Simulation summary

## BaVAsO$_{6}$ [P312]
B1WC results
computed energy band gap: 2.82 eV

## TaPd$_{6}$Zn [P4/mmm], at a pressure of 6 GPa
HSE12s results
computed energy band gap: 0.00 eV